Simulation summary

Q: What does DD-RSH-CAM, as a correction to r2SCAN give for a (001) slab of barium gallium oxide Ba3Ga2O6 [No. 139]?
A: The E_vac − E_CBM (DD-RSH-CAM) is 1.64 eV and the DD-RSH-CAM ionization potential of the most stable surface is 5.38 eV.